DFT results

When the reaction SiH3CH3* → CH3* + SiH3* on Si-terminated CoSi2(111) precovered with 5.4 Co per nm² (1.12 nm² cell) is calculated with rev-vdW-DF2 (remark: not checked against measurements; an adsorbed state may be short-lived; it may split as it lands; the program warned about an electronic state), the reaction energy (each species adsorbed separately) is -0.55 eV.
When the etch step *OH + *OH → *O + H2O(g) (H2O forming from OH and a neighbouring OH; once the site has reacted with 2 HCl) on bixbyite-structured In2O3 (111) surface without adsorbates (1.78 nm² cell) is calculated with r2SCAN+rVV10 (remark: not checked against measurements; the initial surface may have a lower form), the reaction energy (to the separated products) is 2.86 eV.
When the etch step (*O)2SiF(OH) + HF(g) + NH3(g) → (*O)SiF2(OH) + *OH + NH3(g) (HF breaking the Si-O back bond, with NH3 as the proton's relay) on hydroxylated α-quartz SiO2(0001) with 9.7 geminal silanols per nm² (1.44 nm² cell) is calculated with r2SCAN+rVV10 (remark: not checked against measurements), the reaction energy (from the separated reactants to the separated products) is -0.40 eV, the reaction energy (from the separated reactants to the adsorbed products, before desorption) is -0.54 eV and the desorption energy of the gaseous product is 0.14 eV.
When the reaction Ru(dmbd)(CO)3* + O* → Ru(dmbd)(CO)2* + CO2* on Ru(10-15) (dmbd: 2,3-dimethylbutadiene) is calculated with optB88-vdW//rev-vdW-DF2 (remark: this method puts whole depositions too far uphill; a bond is so stretched that an adsorbate may be little more than its pieces), the reaction energy (each species adsorbed separately) is -0.07 eV.
When the reaction ScBr3* + Si* → ScBr2* + SiBr* on Sc/Si-terminated ScSi(010) (axes c < a < b) is calculated with optB88-vdW//rev-vdW-DF2 (remark: this method puts whole depositions too far uphill; an adsorbate has partly split), the reaction energy (each species adsorbed separately) is 1.63 eV.
When the reaction W-O + H2O → W-OH + H-O of one molecule with one W-O bond in vitreous WO3 (at one 1.84 Å bond picked for a low product, with the attacked W bonded to 4 O, and the leaving O to 2 W at an angle of 122° to the bond) is calculated with rev-vdW-DF2 on r2SCAN+rVV10 geometries (remark: the same calculation in r2SCAN+rVV10 missed its lab check on reaction energies; a learned potential made the glass; its cells are open ones, with large voids; the search is unsure in glasses with a metal), the reaction energy (from the free gas and the empty glass, negative if favourable) is -1.23 eV.
We ran optB88-vdW//rev-vdW-DF2 on the reaction MoH2(NH3)Cp2* → MoH2Cp2* + NH3* on Mo/N-terminated β-Mo2N(001) (remark: this method puts whole depositions too far uphill; an adsorbate's ring lies on the surface, and has nearly left its metal; the program warned about an electronic state) and found that its reaction energy (each species adsorbed separately) is -0.79 eV.
We ran rev-vdW-DF2 on the reaction Zr(MeCp)2* → Zr(cyclo[C(CH3)CHCCHCH])(MeCp)* + H* on Al-terminated D023-ZrAl3(110) (remark: this method puts whole depositions too far uphill; an adsorbate's ring lies on the surface, and has nearly left its metal) and found that its reaction energy (each species adsorbed separately) is -0.34 eV.
When the reaction CCCHCHO* → CHCHCC* + O* on Ir(100) is calculated with RPBE//rev-vdW-DF2 (remark: not checked against measurements), the reaction energy (each species adsorbed separately) is -0.21 eV.
We ran HSE06-D3(BJ)//r2SCAN+rVV10 on the ligand transfer O* + PCl3 → O-PCl2* + Cl*, which hands Cl to a top Zr atom (originally bonded to 6 O) on clean (-111) facet of m-ZrO2 (1.33 nm² cell) (remark: not checked against measurements; the ligand ends on another atom) and found that its reaction energy (from the separated reactants to the product, at the best site found) is -3.17 eV.
We ran rev-vdW-DF2//r2SCAN+rVV10 on the etch step *AuF + *F → AuF2(g) (the Au is an adatom, and takes F from the terrace) on (111) surface of gold carrying 0.9 F per nm² on the terrace (1.16 nm² cell) (remark: not checked against measurements) and found that its reaction energy (to the adsorbed products, before desorption) is -0.46 eV.
When the reaction Si-N + H2 → Si-H + H-N of one molecule with one Si-N bond in vitreous Si4O5N2 (at one 1.84 Å bond picked for a low transition state and for a low product, with the attacked Si bonded to 3 O and 1 N, and the leaving N to 3 Si at angles of 110° and 142° to the bond) is calculated with r2SCAN on r2SCAN+rVV10 geometries (remark: the same calculation in r2SCAN+rVV10 missed its lab check on reaction energies; a learned potential made the glass), the reaction energy (from the free gas and the empty glass, negative if favourable) is -1.45 eV.
We ran optB88-vdW//rev-vdW-DF2 on the reaction SiCl3OCH(CH3)2* → CH3CH(CH3)O* + SiCl3* on Si/Ti-terminated C54-TiSi2(131) (axes a < b < c) (remark: not checked against measurements) and found that its reaction energy (each species adsorbed separately) is -1.77 eV.
We ran HSE06-D3(BJ)//r2SCAN+rVV10 on the reaction SiHCl* → SiCl* + H* (decomposition of an adsorbed fragment; the group's H moves to a surface Ge atom that is two bonds from its site) bridging the two atoms of one dimer (Ge and Ge) on otherwise clean Si(001)-(2×1) surface whose top layer is Ge (2.36 nm² cell) (remark: not checked against measurements) and found that its reaction energy is 0.36 eV.
We ran rev-vdW-DF2 on the reaction Ru(C2H5)Cl3* → RuCl3* + C2H5* on Al/Ru-terminated RuAl(110) (remark: this method puts whole depositions too far uphill) and found that its reaction energy (each species adsorbed separately) is 0.34 eV.
When the reaction Zr(CH3)2(Cp)* → Zr(CH3)2* + (Cp)* on Si-terminated ZrSi2(021) (axes c < a < b) is calculated with optB88-vdW//rev-vdW-DF2 (remark: this method puts whole depositions too far uphill), the reaction energy (each species adsorbed separately) is 0.82 eV.
When the reaction C3H8(g) → CH(CH3)2* + H* (dissociative adsorption; CH(CH3)2 goes to the In adatom and H to the In rest atom) at an adatom and the nearest rest atom (bare In and bare In) on InN (0001) surface, 2×2, In adatoms, otherwise adsorbate-free (1.30 nm² cell) is calculated with RPBE//r2SCAN+rVV10 (remark: not checked against measurements; its electronic state is in doubt), the reaction energy (from the separated reactants to the product) is 0.44 eV.
We ran RPBE//rev-vdW-DF2 on decomposition of surface-bound BHOC(CH3)(CHC(CH3)(O)) to adsorbed acetylacetonate and adsorbed BH on platinum (111) (acac: acetylacetonate) (remark: not checked against measurements) and found that its reaction energy (each species adsorbed separately) is 0.37 eV.
We ran rev-vdW-DF2//r2SCAN+rVV10 on the ligand transfer F* + CH3COCl → Cl* + CH3COF, which hands Cl to a top Al atom (originally bonded to 3 O and 3 F) on fluorinated α-Al2O3(0001), with 15.3 F per nm² (1.37 nm² cell) (remark: not checked against measurements; a surface atom is also pulled from its site; the product has a lower form) and found that its reaction energy (from the separated reactants to the separated products) is 2.39 eV and its desorption energy of the gaseous product is 0.42 eV.
We ran optB88-vdW//rev-vdW-DF2 on the reaction Ta((CH3)3CN)(N(CH3)2)2(NH3)* → Ta((CH3)3CN)(N(CH3)2)2(NH2)* + H* on N-terminated ε-TaN(10-11) (remark: this method puts whole depositions too far uphill) and found that its reaction energy (each species adsorbed separately) is -1.50 eV.
We ran r2SCAN+rVV10 on the reaction Si-OH + H2S → Si-SH + H2O of one molecule with one Si-OH bond in SiO2 (amorphous, Si:OH = 6:1, model formula Si36O75H6) (lowest found in a search over such bonds) (remark: this method missed its lab check on reaction energies; the glass is a bond-switching model) and found that its reaction energy (from the free gas and the empty glass, with the by-product removed to the gas, negative if favourable) is 0.53 eV.
We ran r2SCAN on r2SCAN+rVV10 geometries on the reaction Zn-O + H2S → Zn-SH + H-O of one molecule with one Zn-O bond in vitreous InGaZnO4 (at one 2.01 Å bond picked as typical, with the attacked Zn bonded to 4 O, and the leaving O to 2 Zn and 2 In at angles of 107°, 118° and 127° to the bond) (remark: the same calculation in r2SCAN+rVV10 missed its lab check on reaction energies; a learned potential made the glass; other bonds change too; the search is unsure in glasses with a metal; the molecule falls apart with no barrier) and found that its reaction energy (from the free gas and the empty glass, negative if favourable) is 2.34 eV.
When the etch step (*Ge)Ge(OH)3 + H(g) → *Ge• + GeH(OH)3(g) (H• breaking the last Ge-Ge back bond) on Ge(111) with one H on each top Ge atom (1.25 nm² cell) is calculated with rev-vdW-DF2//r2SCAN+rVV10 (remark: not checked against measurements), the reaction energy (from the separated reactants to the separated products) is -1.00 eV, the reaction energy (from the separated reactants to the adsorbed products, before desorption) is -1.31 eV and the desorption energy of the gaseous product is 0.30 eV.
When the reaction Al(Me-amd)(CH3)* → Al(CH3)* + Me-amd* on Al/Cu-terminated η2-CuAl(001) (axes b < c < a) (Me-amd: N,N'-dimethylacetamidinate) is calculated with r2SCAN+rVV10//rev-vdW-DF2 (remark: this method puts whole depositions too far uphill), the reaction energy (each species adsorbed separately) is 0.66 eV.